Calculated properties

Formula; Space group; Functional; Result
Al₂Ga₂NP₃; Pm; PBE; average distance between P and its 4 nearest neighbours 2.351 Å
O₇P₂Si; P2₁/c; PBEsol; average distance between P and its 4 nearest neighbours 1.536 Å
ordered CaBe₂As₀.₅P₁.₅; Cm; PBE; "average distance between P and its 4 nearest neighbours 2.249 Å; average distance between As and its 4 nearest neighbours 2.313 Å"
AlAs₅Ga₃In₂P; Cm; PBEsol; "average distance between P and its 4 nearest neighbours 2.411 Å; average distance between As and its 4 nearest neighbours 2.518 Å"
As₅Ga₄In₂P; Cm; r2SCAN; "average distance between P and its 4 nearest neighbours 2.440 Å; average distance between As and its 4 nearest neighbours 2.517 Å"
Al₂As₄Ga₄PSb; C2; PBEsol; "average distance between P and its 4 nearest neighbours 2.401 Å; average distance between Sb and its 4 nearest neighbours 2.582 Å"
CrCsP₂Te₇; C2; PBE; average distance between P and its 4 nearest neighbours 2.543 Å
B₃NP₂; Cmc2₁; PBEsol; average distance between P and its 4 nearest neighbours 1.961 Å
K2Na2Pb2PN3; Fmm2; PBE; average distance between P and its 4 nearest neighbours 2.746 Å
Ga2Al2As3P; Fmm2; PBE; average distance between P and its 4 nearest neighbours 2.402 Å
ordered ZnGeAs₀.₅P₁.₅; C2; PBE; "average distance between P and its 4 nearest neighbours 2.376 Å; average distance between As and its 4 nearest neighbours 2.462 Å"
ordered In₀.₄Ga₀.₄Al₀.₂P; Cm; PBEsol; average distance between P and its 4 nearest neighbours 2.434 Å
In3Ga3P2Sb4; Cm; PBE; average distance between P and its 4 nearest neighbours 2.530 Å